formula  space group  method  volume [Å³ per atom]
titanium carbide Ti3C2  C2/m  r2SCAN  12.1
lutetium yttrium nitride Lu3YN4  P4/mmm  r2SCAN  13.6